Calculated properties

## K3Mo2O7I (P63/mmc), on the lattice of K3Mo2O7Br
PBEsol results
theoretical band gap E_g: 2.8 eV

## Sb3InO4Te2 (Amm2), at 8 GPa
LAK results
theoretical band gap E_g: 0.0 eV

## HfTa₂C₃ (P3̄m1, #164), -2.4% (0001) biaxial strain
r2SCAN results
theoretical band gap E_g: 0.0 eV

## Sr₂N (R3̄m, #166), keeping the Ca₂N lattice
revPBE results
theoretical band gap E_g: 0.0 eV